thermal ALD of MoSi$_2$ by sequential MoI$_4$ and then SiH$_3$N(CH$_3$)$_2$ exposures on Mo/Si-terminated tetragonal-phase MoSi$_2$(110), doses: 10 Pa for 2 s then 100 Pa for 10 s, with 5 s purges / a mean-field microkinetic model on rev-vdW-DF2 (worse than guessing on published processes) (remark: this model missed its lab check; growth from the precursor alone may be false; some by-products' volatility is assumed; saturation is unsure, as dense layers rebuild the surface; no growth of MoSi2; that may be false, as this functional puts deposition too far uphill) / net Mo growth per cycle (100 °C) 0.00 atoms/nm² / net Si growth per cycle (100 °C) 0.00 atoms/nm² / net Mo growth per cycle (200 °C) 0.00 atoms/nm² / net Si growth per cycle (200 °C) 0.00 atoms/nm² / net Mo growth per cycle (300 °C) 0.10 atoms/nm² / net Si growth per cycle (300 °C) 0.20 atoms/nm²